Calculated properties

freestanding (101)-oriented rutile SnO2 (P42/mnm) film 6 cation layers thick, surface oxygen replaced by fluorine (2 F per O), 1 O exchanged per side per 27 Å² / one-shot HSE06 on r²SCAN+rVV10 orbitals and geometries (remark: this method missed its lab check; the k-mesh can miss a band edge) / bulk-referenced ionization potential (average of the two surfaces) 9.98 eV